crystal & system & theory & remark & result \\
\hline
amorphous Si3N4 with 4.3 NH2 and 4.3 NH per nm² & tetrakis(dimethylamido)hafnium adsorbed on a full inhibitor layer of trichloro(propyl)silane (bound by Si(nPr)Cl3 + H* → SiC3H7Cl2* + HCl; 2.6 per nm²), less one molecule per cell,, 1.16 nm² cell, gas at 10 Pa & transition-state theory on rev-vdW-DF2//r²SCAN+rVV10 & not checked against measurements; a better pose may have been missed; one patch of a glass that a learned potential made; the slab has a lower form; with estimated vibrations & log10(θ) at adsorption-desorption equilibrium for the intact molecule, 250 °C, reactions ignored -10.7 \\
the gas-phase dissociative electron attachment e⁻ + AlH2(OSiH3) → AlH2⁻ + SiH3O & - & B2GP-PLYP-D3(BJ)//ωB97X-D3(BJ) & not checked against measurements & thermodynamic threshold (T = 0 K) 4.96 eV \\